Calculations on magnesium cobalt boride (MgCoB4) (space group Pbam) with r2SCAN yield a wavelength at the reflectance minimum of 420 nm and a reflectance at the dip minimum of 39 %. With r2SCAN+U, we obtain for TiSnNbO6 (space group P-31c) a wavelength at the reflectance minimum of 520 nm and a reflectance at the dip minimum of 9 %. Calculations on zirconium copper gallium germanide (ZrCuGaGe) (space group P4/nmm) with r2SCAN yield a wavelength at the reflectance minimum of 570 nm and a reflectance at the dip minimum of 43 %. Calculations on Sr3Pd2Ge4 (space group C2/m) with r2SCAN yield a wavelength at the reflectance minimum of 650 nm and a reflectance at the dip minimum of 40 %.